Compound  Symmetry  System  Functional  Remark  Result
amorphous SiO<sub>2</sub> surface with an OH density of 4.1 nm⁻²  -  bis(2,4-dimethylpentadienyl)ruthenium adsorbed on a full inhibitor layer of (dimethylamino)trimethylsilane (bound by SiMe3(NMe2) + H* → SiC3H9* + C2H7N; 2.8 per nm²), less one molecule per cell,, 1.45 nm² supercell  r²SCAN+rVV10  one patch of a glass that a learned potential made; the slab has a lower form  d(H_ads–Si_surf), shortest 2.91 angstrom; Δz of the precursor's Ru from the undisturbed layer's top heavy atom, positive above it 1.7 angstrom; Bader charge of the adsorbate 0.01 e
BaTiO<sub>3</sub>-based perovskite alloy with 1 Ga on the Ti sublattice and 1 F on the O sublattice per 8 formula units  -  most stable ordering identified (Cm), optimized at zero stress  r²SCAN+rVV10  not checked against measurements  average Ba bond length 2.828 angstrom; shortest Ba–ligand distance 2.762 angstrom; Ba effective coordination number 11.9; maximum barium offset with respect to its site in the ideal structure 0.11 angstrom; average Ti bond length 1.953 angstrom; shortest Ti–ligand distance 1.819 angstrom
HfCl<sub>4</sub> on clean β-Mo<sub>2</sub>N(001)  -  non-dissociative adsorption, θ = 0.69 nm⁻²  vdW-DF2  the same calculation in r2SCAN+rVV10 missed its lab check; the surface is metastable, as it has a lower form  binding energy to the surface (negative if bound) -2.53 eV
β-Ga<sub>2</sub>O<sub>3</sub> film (C2/m phase, (100) orientation, free-standing, 6 cation layers)  -  indexed on a 12.2 × 3.0 × 5.8 Å cell, 2×1 cell, with 2 × (O replaced by 2 F) on each face per 35 Å² cell  r²SCAN+rVV10  the same calculation in HSE06 missed its lab check; the k-mesh can miss a band edge  ionization energy from the bulk VBM averaged over both surfaces 9.36 eV
OH-terminated α-Al<sub>2</sub>O<sub>3</sub>(0001) with a bridging OH density of 15.3 nm⁻²  -  ordered monolayer of the aminosilane C8H21NSi (O-H* + R-SiMe2(NMe2) → O-SiMe2R* + HNMe2, R = butyl), packing density 3.41 molecules/nm², 2 per supercell  rev-vdW-DF2  -  n(gauche) for the tail bonds 0 per cell; avg. no. of bonds to substrate 1 per molecule; average Si–O bond length (molecule–surface) 1.67 angstrom
elementary step AlH<sub>3</sub>* → AlH<sub>2</sub>* + H* at the Al/Ni-terminated (110) surface of NiAl  -  -  optB88-vdW//rev-vdW-DF2  the same calculation in rev-vdW-DF2 missed its lab check  activation energy from the adsorbed reactant 0.11 eV; transition-state energy referenced to the vapor-phase reactant -1.91 eV
hydroxylated anatase TiO2(001), with 4.7 terminal OH per nm²  -  surface O atom (bonded to H and Ti, and to Ti of the adsorbate; 0.3 Å above the adsorbate-free surface's top heavy atom) beside the adsorbed product of the step O-H* + O-Ti(NMe2)3* → (O)2Ti(NMe2)2* + HNMe2 (earlier: Ti(NMe2)4 binds at O-H and loses NMe2 as HNMe2), coverage 0.78 per nm²  r²SCAN+rVV10  the real surface's full reconstruction is left out; the product may have lower forms  d(O–H) 0.96 angstrom; d(O–Ti) 1.98 angstrom; surface–adsorbate O–Ti bond length 2.07 angstrom
Al(CH3)Cl2* → AlCl2* + CH3* on Al/Sc-terminated Al3Sc(111)  -  -  RPBE//rev-vdW-DF2  -  activation energy from the adsorbed reactant 0.82 eV; transition-state energy referenced to the vapor-phase reactant 0.04 eV
amorphous InGaZnO4 of low density (5.53 g/cm³)  -  O atom (neighbours In at 2.07 Å (which has 6 O), In at 2.10 Å (5 O), In at 2.12 Å (5 O); 2.43 Å from the defect) at an O vacancy (charge +2; the missing O was bonded to 2 In, 1 Ga and 1 Zn; nearest metals Zn at 2.2 Å, In at 2.5 Å, In at 2.6 Å, Ga at 3.0 Å and Ga at 3.3 Å)  HSE06 on r²SCAN geometries  such values missed their lab check; a learned potential made the glass; includes a lasting rearrangement of the glass  ¹⁷O NMR quadrupolar coupling parameter C_Q 3.56 MHz; electric field gradient asymmetry parameter 0.54
SiHN(C(CH3)(NCH3))(CH3) adsorbed on Si-terminated NiSi2(111)  -  -  rev-vdW-DF2  this method missed its lab check  E<sub>form</sub> using CH<sub>4</sub>, NH<sub>3</sub>, SiH<sub>4</sub> and H<sub>2</sub> gases as references 2.90 eV
amorphous HfO<sub>2</sub> surface with an OH density of 6.7 nm⁻²  -  reaction O-H* + Hf(MeCp)2Me2 → O-Hf(MeCp)2Me* + CH4 (Hf(MeCp)2Me2 = dimethylbis(methylcyclopentadienyl)hafnium) at a full inhibitor layer of aniline (bound by aniline + OH* → C6H6N* + H2O; 4.2 per nm²), 1.19 nm² supercell  HSE06-D3(BJ)//r²SCAN+rVV10  not checked against measurements; crowded by its periodic images; from a constrained structure, not a true saddle; one patch of a glass that a learned potential made  activation energy from the adsorbed state 5.22 eV
2H-WSe2  P63/mmc  Zr on W's site  DD-RSH-CAM  a lower state may be missing  most positive stable charge state 0.00 e